Simulation summary

crystal & space group & system & theory & remark & result \\
\hline
gaseous TeI2⁻ & - & doublet, anion of: tellurium diiodide & ωB97X-D3(BJ) & - & harmonic wavenumber (mode 1 of 3 in ascending order) 39 cm-1; harmonic wavenumber (mode 2 of 3 in ascending order) 137 cm-1; harmonic wavenumber (mode 3 of 3 in ascending order) 141 cm-1 \\
otherwise clean silicon (001)-(2×1) surface whose top atomic layer is germanium & - & reaction SiH2Cl* → SiH2* + Cl* (decomposition of an adsorbed fragment; the group's Cl moves to a surface Ge atom that is three or more bonds from its site, and its Si atom bonds to a surface Ge atom that is two bonds from its site) at the two atoms of one dimer (Ge-SiH2Cl and Ge-Cl), A = 2.36 nm² per surface cell & RPBE//r2SCAN+rVV10 & r2SCAN+rVV10 missed its lab check on barriers; a state with two lone dangling bonds may have a lower, spin-polarized form & activation barrier 1.06 eV; reverse barrier 0.37 eV \\
low-density a-InGaZnO$_4$ (ρ = 4.75 g/cm³) & - & O atom (bonded to 2 In and 1 Zn; 3.25 Å from the defect) at interstitial H (charge -1; as a hydroxyl; nearest metals Ga at 2.4 Å, Zn at 2.7 Å, In at 2.7 Å, In at 2.9 Å and Ga at 2.9 Å) & r²SCAN & not checked against measurements; a learned potential made the glass; it may ionize in a larger cell; metals trap two of the electrons, and in HSE06 such forms are almost never as stable as charge +1; without the cell's charged background, about 0.2 eV higher per unit of positive charge; with the core hole its sign may differ & initial-state O 1s binding-energy shift (relative to its element's mean in the defect-free film) -0.85 eV; initial-state O 1s binding-energy shift (relative to the same atom without the defect) -1.08 eV \\
zinc-blende GaSb & F-43m & In on Ga's site, neutral & PBEsol (partly with r2SCAN force constants) + T-matrix and Boltzmann transport & the same calculation in r2SCAN missed its lab check; the host's gap nearly or wholly closes in this functional & threshold defect concentration (lowering the lattice thermal conductivity at 300 K by 10%) 1.8e+19 cm⁻³; threshold defect concentration (lowering the lattice thermal conductivity at 300 K by 50%) 4.4e+20 cm⁻³ \\
amorphous Ga-Zn mixed oxide with a molar Ga-to-Zn ratio of 1:2 & - & O atom (bonded to 1 Ga and 3 Zn at 1.87 to 2.16 Å), undefected host, quenched structure no. 1 & LAK on r2SCAN geometries & such values missed their lab check; a learned potential made the glass & quadrupole coupling C_Q of ¹⁷O 3.05 MHz \\
gas-phase dissociative electron attachment e⁻ + AlCl2(OiPr) → AlCl(OiPr)⁻ + Cl & - & - & PBE0-D3(BJ)//ωB97X-D3(BJ) & not checked against measurements & thermochemical threshold energy at 0 K 3.03 eV \\
twin boundary on the (41$\bar{5}$2) plane of WC-type MoP & - & - & PBEsol + Landauer transport & the same calculation in r2SCAN missed its lab check on pure metals' clean boundaries & specific resistance 2.55 fΩ m²; mean electron reflection probability 62.3 %; Landauer conductance per area 0.2444 ×10¹⁵ S/m² \\
the reaction SiHN(CH3)2* → N(CH3)2* + SiH* on Mo(321) & - & - & RPBE//rev-vdW-DF2 & further bonds break past the saddle & activation barrier from the adsorbed reactant 0.23 eV \\
gas-phase reaction Zn(OEt)2 → Zn(OH)(OEt) + C2H4 & - & - & ωB97M(2)//PBE0-D3(BJ) & not checked against measurements & reaction enthalpy at 298 K 50.9 kJ/mol \\
the reaction ScI3* + Al* → ScI2* + AlI* on Al/Sc-terminated Al3Sc(111) & - & - & RPBE//rev-vdW-DF2 & - & activation barrier from the separately adsorbed reactants 0.64 eV \\
AlN(0001) surface terminated by NH$_2$ on three quarters of the top Al and by NH$_3$ on the remaining quarter & - & reaction Mo(CO)6 → Mo(CO)5* + CO, A = 1.00 nm² per cell & r2SCAN+rVV10 & this method missed its lab check on barriers; the polar slab has an unscreened field & activation barrier (from the adsorbed state) 1.41 eV; transition-state energy (relative to the separated reactants) 0.95 eV \\
bare Ru(0001) surface & - & Cl atom (in Cl4Ta; bonded to Ta, and to Ru of the surface; one of 3 alike) of the adsorbed product of the step TaCl5 → TaCl4* + Cl*, adsorbed at a surface density of 0.99 × 10¹⁴ per cm² & PBEsol ΔSCF on r2SCAN+rVV10 geometries & not checked against measurements; the product may have lower forms & core-level Cl 2p3/2 binding-energy shift (relative to Cl bonded to Ta in gaseous TaCl5, the mean over its unlike such atoms, after adding the adsorbate-free surface's work function) -1.91 eV \\